{"formula": "(110) K2SnBr4 surface", "sg": "C2/m, No. 12", "case": "8.1 Å slab", "xc": "hybrid DFT (HSE06)", "calculated band gap [eV]": 3.92}
{"formula": "Ta3MoIr8Co4", "sg": "Cm", "xc": "BLYP", "remark": "doubtful: it includes the strain energy of another functional's geometry", "energy of mixing from TaIr2Co and MoIr2Co in the Ama2 structure [meV/atom]": -6.166}
{"formula": "(010) CsLiCdO2 surface", "sg": "P-1, No. 2", "case": "16.9 Å slab", "xc": "DFT (r2SCAN)", "electron affinity [eV]": 1.99}
{"formula": "(100) U2Ru2Sn surface", "sg": "P4/mbm, No. 127", "case": "11.2 Å slab", "xc": "DFT-PBEsol", "density of states within about 0.2 eV of the Fermi level [states/eV per atom]": 2.164}
{"formula": "Cu3AsSe4", "sg": "I-42m", "case": "Ag substituting for As, 1 in 4", "xc": "DFT (r2SCAN)", "density of states within about 0.4 eV of the Fermi level [states/eV per atom]": 0.471}
{"formula": "CrCo5Al4", "sg": "P4/mmm", "xc": "DFT (LDA)", "density of states within about 0.2 eV of the Fermi level [states/eV per atom]": 1.164, "largest spin moment on one atom [μB]": 0.000}
{"formula": "FeNiB", "sg": "Ima2, No. 46", "xc": "DFT (LDA)", "calculated band gap [eV]": 0.00}
{"formula": "NaAuI3", "sg": "C2/m, No. 12", "xc": "DFT-PBEsol", "remark": "doubtful", "electron effective mass [m_e]": 0.29}
{"formula": "Sr4Pd6Cu2SnSb7", "sg": "Imm2", "case": "far pair", "xc": "SOGGA", "density of states within about 0.4 eV of the Fermi level [states/eV per atom]": 0.413}
{"formula": "Co2Pt", "case": "(001)-oriented film, ~11 Å thick, outermost Co replaced by Rh", "xc": "PBEsol+SOC", "largest spin moment on one atom [μB]": 1.772, "largest orbital moment on one atom, in size [μB]": 0.086}
{"formula": "ordered In0.5Al0.5As0.5Sb0.5", "sg": "P3m1, No. 156", "case": "neutral Al-on-As antisite defect, 36 atoms/cell", "xc": "DFT-PBEsol", "remark": "doubtful", "net spin moment of the cell [μB]": 0.248, "largest spin moment on one atom [μB]": 0.029}
{"formula": "(100) scandium tantalate surface", "sg": "Pmn21, No. 31", "case": "3.9 Å slab", "xc": "DFT (r2SCAN)", "ionization potential [eV]": 7.94}